r²SCAN+rVV10 gives charge-compensated Ca-doped tetragonal HfO2 (P42/nmc) with Ca on 3.12% of cation sites and vacancies on 1.56% of O sites (in-plane cell vectors of the polar phase's (111) plane scaled by -2% biaxial strain, own orientation of lowest energy, one special quasi-random Hf31CaO63 cell) (remark: the tetragonal cell is distorted, and is tetragonal only on average) an effective coordination number around Ca of 6.5, an average bond length of Ca of 2.328 Å, an effective coordination number around Hf of 6.3, an average bond length of Hf of 2.120 Å, an effective coordination number around O of 3.2 and an average bond length of O of 2.126 Å.

r²SCAN+rVV10 gives charge-compensated Ca-doped tetragonal ZrO2 (P42/nmc) with Ca on 3.12% of cation sites and vacancies on 1.56% of O sites (in-plane cell vectors of the polar phase's (001) plane scaled by +1% biaxial strain, own orientation of lowest energy, one special quasi-random Zr31CaO63 cell) an effective coordination number around Ca of 6.5, an average bond length of Ca of 2.338 Å, an effective coordination number around Zr of 6.2, an average bond length of Zr of 2.143 Å, an effective coordination number around O of 3.1 and an average bond length of O of 2.147 Å.